First-principles data

In experiments on AlOCl (Pmmn), the density is 2.6 g/cm³ (powder, X-ray density, X-ray diffraction). Within r2SCAN+rVV10, AlOCl in Pmmn is found to have a density of 2.95 g/cm³ and a cohesive energy of 5.33 eV/atom.